Ga4AlAs5 (space group I-4m2), on the lattice of Ga4AlP5
functional: PBE
⟨d<sub>NN</sub>⟩: 2.383 angstrom
avg. NN distance at the As site (4 neighbors): 2.385 angstrom

ordered MnTe<sub>0.5</sub>Se<sub>0.5</sub> (space group R-3m), +4.5% shear deformation between [11-20] and [0001]
functional: PBEsol
⟨d<sub>NN</sub>⟩: 2.631 angstrom
shortest bond length from Se to its first coordination sphere: 2.580 angstrom
maximum distance from Se to its first-shell neighbors: 2.680 angstrom

Zr<sub>5</sub>Te<sub>2</sub>Se<sub>2</sub> (space group C2/m), (100)-plane biaxial strain: +2%, cell clamped out of plane
functional: LDA
⟨d<sub>NN</sub>⟩: 2.788 angstrom
shortest bond length from Se to its first coordination sphere: 2.722 angstrom
maximum distance from Se to its first-shell neighbors: 2.832 angstrom

Ta<sub>2</sub>NbSi<sub>6</sub> (space group C222), (001)-plane biaxial strain: +2.4%, cell clamped out of plane
functional: PBE
⟨d<sub>NN</sub>⟩: 2.600 angstrom
shortest bond length from Nb to its first coordination sphere: 2.634 angstrom
maximum distance from Nb to its first-shell neighbors: 2.911 angstrom

monoclinic LaTaO4 (space group P21/c), +1.5% uniaxial strain along [100], other dimensions held
functional: PBEsol
⟨d<sub>NN</sub>⟩: 2.036 angstrom
shortest bond length from O to its first coordination sphere: 1.931 angstrom
maximum distance from O to its first-shell neighbors: 2.036 angstrom

Mn<sub>3</sub>GaN (space group Pm-3m), (001)-plane biaxial strain: +1.6%, cell clamped out of plane
functional: PBEsol
⟨d<sub>NN</sub>⟩: 2.034 angstrom
shortest bond length from N to its first coordination sphere: 1.863 angstrom
maximum distance from N to its first-shell neighbors: 1.893 angstrom

BiSbSe<sub>3</sub>, ultrathin sheet, uniaxial strain of +1% parallel to the shortest primitive vector
functional: PBE
⟨d<sub>NN</sub>⟩: 2.881 angstrom
height difference Δz between the highest and lowest atoms: 6.947 angstrom
shortest bond length from Bi to its first coordination sphere: 2.868 angstrom
maximum distance from Bi to its first-shell neighbors: 3.103 angstrom
resulting in-plane strain in the transverse direction: -0.262 %

GaB<sub>3</sub>N<sub>3</sub>P (space group P3m1), with the lattice vectors of AlB<sub>3</sub>N<sub>3</sub>P
functional: PBE+D3(BJ)
⟨d<sub>NN</sub>⟩: 1.697 angstrom
avg. NN distance at the Ga site (3 neighbors): 1.742 angstrom

VO<sub>2</sub>(B), +3.6% shear deformation between [010] and [001]
functional: PBEsol
⟨d<sub>NN</sub>⟩: 1.803 angstrom
shortest bond length from O to its first coordination sphere: 1.699 angstrom
maximum distance from O to its first-shell neighbors: 2.236 angstrom

Ta<sub>4</sub>C<sub>5</sub> (space group I4/m), (001)-plane biaxial strain: +2%, cell clamped out of plane
functional: PBE
⟨d<sub>NN</sub>⟩: 2.188 angstrom
shortest bond length from C to its first coordination sphere: 2.185 angstrom
maximum distance from C to its first-shell neighbors: 2.375 angstrom

Sc2InAlO6 (space group R3), +2% biaxial strain in the (0001) plane, other dimensions held
functional: r2SCAN
⟨d<sub>NN</sub>⟩: 2.013 angstrom
shortest bond length from Sc to its first coordination sphere: 2.078 angstrom
maximum distance from Sc to its first-shell neighbors: 2.232 angstrom

MgSn3 (space group P63/mmc), on the lattice of ZnSn3
functional: PBEsol
⟨d<sub>NN</sub>⟩: 3.186 angstrom
avg. NN distance at the Mg site (12 neighbors): 3.223 angstrom